Calculated properties

Task: estimate the HSEsol result for monoclinic Sr4Ca3Zn2(010) surface in C2/m (film thickness 8.5 Å).
Answer: DOS near E_F (about ±0.2 eV) 0.973 states/eV per atom

Task: estimate the GAM result for orthorhombic PtSi2 in Pnnm (remark: doubtful: the k-mesh, or the interpolation on it, may be too coarse).
Answer: DOS near E_F (about ±0.4 eV) 0.302 states/eV per atom

Q: What does PET-MAD-S 1.6 (machine-learned potential) give for neutral v_Zr (site 2 of 2) in rhombohedral Hf3Zr4N7 in R3 (28-atom supercell, referenced to the pure elements)?
A: The ΔE_f is 2.06 eV.

Task: estimate the HSE06 hybrid DFT result for rhombohedral PtFeO2(11-20) surface in R-3m (film thickness 8.3 Å).
Answer: calculated VBM–CBM gap 0.00 eV

Q: What does r2SCAN meta-GGA give for a neutral In vacancy in Ti6PdIn in Pm-3 (32-atom cell)?
A: The mean outward relaxation of the nearest neighbours around the defect is -0.023 Å and the max. displacement of host atoms is 0.023 Å.

Task: estimate the DFT (PBEsol) result for Sb_V (next to 1 S and 5 Se) in monoclinic Mo2V2S5Se3 in Pm (substitution level 1/4) (remark: doubtful: it includes the strain energy of another functional's geometry).
Answer: substitutional energy 4.64 eV

Task: estimate the r²SCAN+rVV10 result for monoclinic Ni3Sb2As2(010) surface in P2_1/c (film thickness 9.5 Å).
Answer: surface energy 1.04 J/m²

Task: estimate the HSE06 hybrid DFT result for Mn substituting for V in A15 V3Ge in Pm-3n (1 in 24) (remark: doubtful: the cell isn't fully relaxed).
Answer: DOS near E_F (about ±0.4 eV) 0.780 states/eV per atom

Task: estimate the DFT (PBEsol) result for a neutral O vacancy (site 1 of 5) in CrPO5 in Cc (28-atom cell, from the pure elements).
Answer: ΔE_f 3.52 eV

Q: What does DFT (PBEsol) give for Ir2AgPt3Ni2Al8 in Amm2?
A: The DOS near E_F (about ±0.4 eV) is 0.338 states/eV per atom and the IrPt2NiAl4–IrAg2NiAl4 mixing energy (I4mm endmembers as reference) is 13.67 meV/atom.

Q: What does r2SCAN meta-GGA give for orthorhombic Ba5Ga2Sb in Fmmm?
A: The DOS near E_F (about ±0.4 eV) is 0.859 states/eV per atom.

Task: estimate the HSEsol result for the (001) surface of Ti2In in Cmcm (12.0 Å film) (remark: doubtful: it includes the strain energy of another functional's geometry).
Answer: surface energy 2.01 J/m²

Q: What does DFT (PBEsol) give for rhombohedral Ba2Au6ZnGa(11-20) surface in R-3m (film thickness 10.3 Å)?
A: The surface energy is 0.68 J/m².

Task: estimate the MACE-MPA-0+D3(BJ) (machine-learned potential) result for triclinic LaGaAl2O6 in P-1.
Answer: elastic Debye temperature θ_D 514.4 K

Task: estimate the PET-OMat-S (machine-learned potential) result for Zn_Al (10-fold site) in monoclinic LaMn4Al8 in C2/m (substitution level 1/16) (remark: not the ground state).
Answer: substitutional energy 0.46 eV

Q: What does HISS give for the (100) surface of Ag2S3 in Fdd2 (6.0 Å film)?
A: The calculated minimum direct band gap is 2.370 eV.

Task: estimate the DFT (PBEsol) result for Te_Cl in monoclinic Cs2HfF4Cl2 in C2/m (substitution level 1/8).
Answer: total spin magnetic moment of the cell 1 μ_B and largest atomic spin magnetic moment 0.574 μ_B

Q: What does SG4 give for hexagonal Zr2MoB6(10-10) surface in P6/mmm (film thickness 4.6 Å)?
A: The DOS near E_F (about ±0.2 eV) is 0.489 states/eV per atom.

Q: What does mBJ give for In substituting for Ge in Zn2GeSiN4 in I-4 (1 in 4)?
A: The total spin magnetic moment of the cell is 1 μ_B and the largest atomic spin magnetic moment is 0.158 μ_B.

Q: What does DFT (PBEsol) give for tetragonal SrPd2ZnAl in I-4m2 (remark: without LO-TO splitting)?
A: The highest Γ-point phonon frequency is 266 cm^-1.

Task: estimate the HSE06 hybrid DFT result for tetragonal Mg2CdZn2Se5(100) surface in I-4m2 (film thickness 4.1 Å).
Answer: surface energy 0.32 J/m²

Q: What does PET-OMat-S (machine-learned potential) give for La2CrGa6 in Fm-3m (remark: not the ground state)?
A: The lowest q = 0 optical phonon frequency ν_opt (minus sign if imaginary) is 73.70 cm^-1.

Q: What does MEAM (force field) give for MnFe2Ni in P-6m2?
A: The C44 is 36.41 GPa, the Poisson's ratio ν_H in the Hill approximation is 0.363, the polycrystalline P-wave velocity is 5.416 km s⁻¹, the aggregate shear-wave velocity V_S is 2.509 km s⁻¹ and the elastic Debye temperature θ_D is 370.1 K.

Task: estimate the MACE-MPA-0 (machine-learned potential) result for neutral Ba_i in trigonal BaIrPdO6 in P312 (27-atom supercell, referenced to the pure elements).
Answer: ΔE_f -3.32 eV

Task: estimate the PET-OMat-S (machine-learned potential) result for neutral v_Zn in tetragonal La5Ag2Zn in I4/mcm (32-atom supercell, referenced to the pure elements).
Answer: ΔE_f 1.23 eV

Task: estimate the r2SCAN meta-GGA result for a slab model of the (100) surface of Mg2ScSn3 (t_film ≈ 9 Å, surface ∥ parent {110}_tet, Zn replacing the outermost Mg).
Answer: work function 4.15 eV

Task: estimate the DFT (PBEsol) result for tetragonal Ba4RhAu in P4/mmm.
Answer: formation energy from the elements -0.29 eV/atom

Q: What does GFN1-xTB (tight binding) give for neutral v_Si (site 6 of 7) in monoclinic SnSi7C2 in Cm (simulation box of 30 atoms)?
A: The DOS near E_F (about ±0.4 eV) is 0.130 states/eV per atom.

Task: estimate the r2SCAN meta-GGA result for monoclinic Cs2TaF2Br4 in C2/m.
Answer: cell parameter a 10.17 Å, b 10.86 Å, c-axis lattice parameter 7.383 Å, mass per unit volume 4.436 g/cm^3, average nearest-neighbor distance 2.529 Å and cell angle beta (conventional cell) 132.4 degrees

Q: What does PET-MAD-S 1.6 (machine-learned potential) give for tetragonal IrIn2 in I4/mcm?
A: The formation energy from the elements is -0.22 eV/atom.

Q: What does r2SCAN meta-GGA give for tetragonal CaIrSn(100) surface in P4/nmm (film thickness 4.4 Å)?
A: The work function is 3.38 eV.

Q: What does r2SCAN meta-GGA give for Ca_Mg in tetragonal SrMg2InGe in I4mm (substitution level 1/10)?
A: The DOS near E_F (about ±0.4 eV) is 0.293 states/eV per atom.